DFT results

Formula; Space group; Case; Theory; Remark; Result
Mn3Si; Fm-3m; Zn substituting for Mn (next to 8 Mn), 1 in 24; PBEsol+DMFT; -; "highest long-lived on-site d-electron moment in the paramagnetic (PM) phase 2.397 Bohr magnetons; largest instantaneous d-shell magnetic moment 2.821 Bohr magnetons"
WMo2VTe8; P-6m2; neutral interstitial H atom (H_i), 36-atom supercell; TM; doubtful: the moment doesn't fit the electron count, so bands are partly filled on this k-mesh; "net spin magnetic moment per cell 1.73 Bohr magnetons; largest local magnetic moment (spin contribution) 0.569 Bohr magnetons"
Sr2Pt2InSn3; Cm; (010) face, slab thickness = 4.4 Å; r2SCAN; -; WF 3.83 eV
Ta2V2C3; C2/m; (001) surface, 5.0 Å film; HSE06; -; theoretical band gap Eg 0.00 eV
Zn4SbPN6; Cm; -; PET-OMAD-S (machine-learned potential); -; "transverse wave speed cT in a polycrystalline solid 3.601 km s⁻¹; Debye temperature from elastic constants 528.0 K"
Sc2ZnO4; R3m; Ti-on-Sc substitution (Ti_Sc) (4-fold site), 1-in-8 replacement; r2SCAN; -; "net spin magnetic moment per cell 1 Bohr magnetons; largest local magnetic moment (spin contribution) 0.694 Bohr magnetons"
beta-niobium subcarbide; -; Pb-on-Nb substitution (Pb_Nb), 1-in-18 replacement; LDA; -; density of states within about 0.4 eV of the Fermi energy 0.490 states/eV per atom
Tl2VF6; Fm-3m; -; r2SCAN; -; "spin polarisation near the Fermi level 100 %; largest local magnetic moment (spin contribution) 0.884 Bohr magnetons"
NbIrCu4; F-43m; neutral Cu-on-Ir antisite defect (Cu_Ir), 24-atom supercell; SCAN+rVV10; -; density of states within about 0.4 eV of the Fermi energy 0.408 states/eV per atom
ordered In0.4Ga0.4Al0.2Sb; I-4m2; (100) face, slab thickness = 6.7 Å; HSE12s; -; theoretical band gap Eg 0.43 eV
RuIr; I41/amd; (110) face, slab thickness = 5.4 Å; MS-PBEl; doubtful: it includes the strain energy of another functional's geometry; γ_surf 3.31 J m⁻²
ordered Cd0.8Hg0.2S0.6Se0.4; R3m; (010) face, slab thickness = 8.4 Å; HSE06; -; theoretical direct gap Eg,dir 2.236 eV
monoclinic indium niobate; -; P-on-In substitution (P_In), 1-in-4 replacement; HSE06; doubtful: it includes the strain energy of another functional's geometry; ΔE_sub 1.87 eV
Sc2NiZn3; R-3m; neutral Sc-on-Zn antisite defect (Sc_Zn), 24-atom supercell; r2SCAN; -; density of states within about 0.4 eV of the Fermi energy 0.720 states/eV per atom
ordered TiCrAl0.5Ga5.5; Fmm2; -; PBEsol; -; formation energy per atom -0.24 eV/atom
GaAlBP3; P3m1; neutral B-on-Ga antisite defect (B_Ga), vs. pure elements, 54 atoms/cell; WC; doubtful: it includes the strain energy of another functional's geometry; formation energy E_f 0.27 eV